First-principles data

With HSE06, we obtain for MnPtCoAl (F-43m) a DOS near E_F (about ±0.2 eV) of 0.275 states/eV per atom, a spin polarization around the Fermi energy of -0.29 %, a polycrystalline shear modulus in the Voigt-Reuss-Hill approximation of 79.99 GPa, an isotropic Young's modulus in the Voigt–Reuss–Hill (VRH) scheme of 204.2 GPa, an elastic tensor component C11 of 215.6 GPa and an elastic tensor component C12 of 120.3 GPa. With r2SCAN, we obtain for TaVPd (P4mm) a DOS near E_F (about ±0.2 eV) of 0.874 states/eV per atom. With PBEsol, we obtain for Ti₆NiAl (Pm3̄, cubic) (+0.5% biaxial strain in the (001) plane) a DOS near E_F (about ±0.2 eV) of 1.369 states/eV per atom, a strain-induced change in total energy of 0.519 meV atom⁻¹ and an average in-plane stress (σ_xx + σ_yy)/2 (tensile > 0) of 1.077 GPa. Calculations on ZrSeTe (P3m1, trigonal) (-1.2% biaxial strain in the (0001) plane) with MGGAC yield a DOS near E_F (about ±0.2 eV) of 0.171 states/eV per atom. With r2SCAN+rVV10, we obtain for NbW₂S₄Se₂ (P3̄m1, trigonal) a DOS near E_F (about ±0.2 eV) of 0.431 states/eV per atom. Calculations on D019 WIr₃ (-1.6% biaxial strain in the (11-20) plane) with mBEEF yield a DOS near E_F (about ±0.2 eV) of 0.506 states/eV per atom. With PBEsol, we obtain for Sc₂IrCu (Fm3̄m, cubic) a DOS near E_F (about ±0.2 eV) of 0.587 states/eV per atom, a Fermi-surface average of v_F of 4.842 10⁵ m/s, a polycrystalline shear modulus in the Voigt-Reuss-Hill approximation of 48.71 GPa, an isotropic Young's modulus in the Voigt–Reuss–Hill (VRH) scheme of 130.7 GPa, an elastic tensor component C11 of 179.7 GPa and an elastic tensor component C12 of 116.9 GPa. With SOGGA, we obtain for Ti₆ZnSn (P4/mmm, tetragonal) (+1.5% biaxial strain in the (001) plane, other dimensions held) a DOS near E_F (about ±0.2 eV) of 1.141 states/eV per atom.